Compound & Space group & Theory & Average QTAIM atomic volume of Cs [Å^3] & Average QTAIM atomic volume of Lu [Å^3] & Average QTAIM atomic volume of Mg [Å^3] & Average QTAIM atomic volume of Se [Å^3] \\
\hline
CsLuMgSe3 & Cmcm & r²SCAN+rVV10 & 38.1 & 14.8 & 6.2 & 40.3 \\